Simulation summary

## MgO(111) (hydroxylated, bridging OH: 13.1 nm⁻²), C atom (bonded to 2 F, and to O of the surface) of intact adsorbed CF2, adsorbed at a surface density of 1.09 × 10¹⁴ per cm²
r2SCAN+rVV10 results
remark: at best metastable, as a reacted form is lower
C–F bond length: 1.42 Å
C(adsorbate)-O(surface) bond distance: 1.49 Å
z coordinate relative to the highest non-hydrogen atom of the slab without adsorbate: 1.6 Å

## adsorbate-free In2O3(111) in the bixbyite structure, C atom (bonded to 3 F and C; one of 2 alike) of intact adsorbed hexafluoroacetylacetone (enol), adsorbed at a surface density of 0.56 × 10¹⁴ per cm²
r2SCAN+rVV10 results
C–F bond length: 1.34 Å
bond length d(C-C): 1.54 Å
z coordinate relative to the highest non-hydrogen atom of the slab without adsorbate: 2.4 Å

## NH2- and H-passivated Si(100)-2×1 (one of each per dimer, NH2 lining one side of the row and H the other), C atom (in C4F6; bonded to F and 2 C, and to Si of the surface; one of 2 alike) of reacted hexafluorobutadiene (turned into C4H4F6N2 (with H4N2 from the slab, on Si)), adsorbed at a surface density of 0.85 × 10¹⁴ per cm²
r2SCAN+rVV10 results
remark: other products may be lower
C–F bond length: 1.40 Å
shortest C–C bond: 1.54 Å
max. C-C bond distance: 1.56 Å
C(adsorbate)-Si(surface) bond distance: 2.03 Å
z coordinate relative to the highest non-hydrogen atom of the slab without adsorbate: 0.0 Å